Calculated properties

## added Ni atom in a-Hf2Si2O5N2, Fermi level in the centre of the gap
PBEsol on r2SCAN geometries results
remark: not checked against measurements; a learned potential made the glass
q of the most stable charge state: 0.00 e

## an extra W atom in amorphous GeSe, Fermi level at mid-gap
DD-PBE0 on r2SCAN geometries results
remark: not checked against measurements; a learned potential made the glass; no lower charge was tried
q of the most stable charge state: 0.00 e

## GaSb (gallium antimonide) (space group F-43m), Si_Ga at the Ga core of the 30° Shockley partial dislocation, Burgers vector 1/6⟨112⟩, line along ⟨110⟩, glide plane (111), core structure: glide set, with its core atoms paired along the line, one defect per 17.3 Å of line
HSE06 on r2SCAN geometries results
remark: not checked against measurements; an electronic state is unsure
stable q (core site, E_F − E_V = E_g/2): 1 e
most stable charge state in the bulk with the Fermi level at mid-gap: 1 e

## added Al atom in a-HfAl2O5, Fermi level in the centre of the gap
r²SCAN results
remark: not checked against measurements; a learned potential made the glass
q of the most stable charge state: 3 e

## Si (silicon) (space group Fd-3m), substitutional Nb on the Si site at the interstitial-type Frank partial dislocation, Burgers vector 1/3⟨111⟩, line along ⟨110⟩, fault plane (111), core structure: 5/7 ring, with every atom fourfold, one defect per 15.4 Å of line
HSE06 on r2SCAN geometries results
remark: not checked against measurements
stable q (core site, E_F − E_V = E_g/2): 0.00 e
most stable charge state in the bulk with the Fermi level at mid-gap: 0.00 e
(+1/0) transition level above the bulk valence band maximum for the defect in bulk material: 0.40 eV
(0/-1) transition level above the bulk valence band maximum for the defect in bulk material: 0.66 eV

## one excess Ir atom in amorphous carbon hydrogenated to 36 at.% H, Fermi level in the centre of the gap
DD-PBE0 on r2SCAN geometries results
remark: not checked against measurements; the glass is a bond-switching model; charge or spin leaves the guest in some cells
q of the most stable charge state: 0.00 e

## GaAs (gallium arsenide) (space group F-43m), Ge_Ga at the Ga core of the 30° Shockley partial dislocation, Burgers vector 1/6⟨112⟩, line along ⟨110⟩, glide plane (111), core structure: glide set, with its core atoms paired along the line, one defect per 16.0 Å of line
HSE06 on r2SCAN geometries results
remark: not checked against measurements
stable q (core site, E_F − E_V = E_g/2): 1 e
most stable charge state in the bulk with the Fermi level at mid-gap: 1 e

## SiC (silicon carbide) (space group P6_3mc), C interstitial at the Si core of the vacancy-type Frank partial, 4H polytype, b = 1/4[0001], line direction ⟨11-20⟩, fault plane (0001), lowest-energy core found, one defect every 12.3 Å along the line
HSE06 on r2SCAN geometries results
remark: not checked against measurements
stable q (core site, E_F − E_V = E_g/2): 0.00 e
most stable charge state in the bulk with the Fermi level at mid-gap: 0.00 e
charge transition level ε(+2/0) at the dislocation core, relative to the bulk VBM: 1.11 eV
charge transition level ε(0/-1) at the dislocation core, relative to the bulk VBM: 1.95 eV
(+2/+1) transition level above the bulk valence band maximum for the defect in bulk material: 0.99 eV
(+1/0) transition level above the bulk valence band maximum for the defect in bulk material: 1.52 eV

## added Ir atom in a-InGaZnO4, Fermi level in the centre of the gap
r²SCAN results
remark: not checked against measurements; a learned potential made the glass; charge or spin leaves the guest in some cells
q of the most stable charge state: 3 e

## added Rh atom in a-La2Si2O7, Fermi level in the centre of the gap
DD-PBE0 on r2SCAN geometries results
remark: not checked against measurements; a learned potential made the glass
q of the most stable charge state: 1 e

## BAs (boron arsenide) (space group F-43m), Ge_As at the As core of the 30° Shockley partial dislocation, Burgers vector 1/6⟨112⟩, line along ⟨110⟩, glide plane (111), core structure: glide set, with its core atoms paired along the line, one defect per 13.5 Å of line
HSE06 on r2SCAN geometries results
remark: not checked against measurements
stable q (core site, E_F − E_V = E_g/2): -1 e
most stable charge state in the bulk with the Fermi level at mid-gap: -1 e

## added Ag atom in a-Si2N2O, Fermi level in the centre of the gap
r²SCAN results
remark: not checked against measurements; a learned potential made the glass; the guest binds to a flaw of the glass in some cells
q of the most stable charge state: 1 e